Compound  System  Method  Result
CH<sub>3</sub>CH<sub>2</sub>CH<sub>2</sub>N(CH<sub>3</sub>)CH<sub>3</sub> adsorbed on Al/Cu-terminated θ-CuAl<sub>2</sub>(101)  -  rev-vdW-DF2  ΔE<sub>ZPE</sub> upon adsorption 0.05 eV; adsorbate net charge from Bader charge analysis -0.14 e; work-function difference between the surface with and without the adsorbate, one adsorbate per 1.41 nm² -0.95 eV; highest adsorbate normal-mode frequency (harmonic approximation) 3042 cm-1
Ru(acac)2(CO)2 adsorbed on Al/Ru-terminated RuAl(110)  acac: acetylacetonate  rev-vdW-DF2  ΔE<sub>ZPE</sub> upon adsorption -0.13 eV; adsorbate net charge from Bader charge analysis -2.19 e; work-function difference between the surface with and without the adsorbate, one adsorbate per 1.77 nm² -0.82 eV; highest adsorbate normal-mode frequency (harmonic approximation) 3113 cm-1